{"formula": "cubic Sc2O3", "sg": "Ia-3", "case": "Pt on Sc's site, on the 24d site with 6 O neighbours at a mean 2.12 Å", "xc": "r²SCAN with HSE06 band edges", "remark": "a charge may not be stable; such peaks were too low in GaN", "emission peak if radiative (hole capture at charge -1) [eV]": 1.85}